DFT results

With rev-vdW-DF2, we obtain for the (010) Hf1 Pt1 Si1 surface (Pnma, orthorhombic) (7.8 Å thick) (remark: doubtful: it includes the strain energy of another functional's geometry) a surface energy σ of 2.6 J m⁻².